| crystal | symmetry | case | functional | result |
|---|---|---|---|---|
| K₂CuSc₅Ta₂W₆O₃₂ | P2 | - | DFT (r2SCAN) | modulus of elasticity in shear 47 GPa; modulus of elasticity in tension 124 GPa |
| Sr₂FeCrO₈ | P-1 | - | DFT (r2SCAN) | maximum local magnetic moment 1.27 μB; saturation magnetization 0.00 T; energy gain of the FM state over the most stable alternative spin configuration -3 meV per magnetic atom |
| SmThGe₂ | Cmcm | - | DFT (PBEsol) | modulus of elasticity in shear 46 GPa; modulus of elasticity in tension 116 GPa |
| BaSn₂Bi | P4/mmm | (2 1 0) surface | r²SCAN+rVV10 | work function 3.26 eV |